{"compound": "a-InGaZnO4", "system": "In atom (bonded to 5 O at 2.09 to 2.24 Å), pristine structure from quench run 1", "method": "r²SCAN", "remark": "such values missed their lab check, which had only other elements; a learned potential made the glass", "quadrupole coupling C_Q of ¹¹⁵In [MHz]": 318, "field-gradient asymmetry η": 0.65}
{"compound": "methylated amorphous SiO2 (a model of SiOCH), with 2.8 Si-CH3 and 1.4 OH per nm²", "system": "triisobutylaluminium adsorbed, 1.45 nm² cell", "method": "transition-state theory on ωB97M-V//r2SCAN+rVV10", "remark": "not checked against measurements; crowded by its periodic images; one patch of a glass that a learned potential made; the slab may have a lower form", "Arrhenius activation energy of molecular desorption (250 °C) [eV]": 1.29, "log10 of the rate constant of molecular desorption in s⁻¹ (150 °C)": 4.6, "log10 of the rate constant of molecular desorption in s⁻¹ (250 °C)": 7.6, "log10 of the rate constant of molecular desorption in s⁻¹ (350 °C)": 9.6, "log10 of the rate constant of molecular desorption in s⁻¹ (450 °C)": 11.0}